When a neutral vacant Zn site in Zn₂SiO₄ (I-42d) (28-atom host supercell) is calculated with r2SCAN meta-GGA, the largest local spin magnetic moment μ_spin is 0.221 μ_B.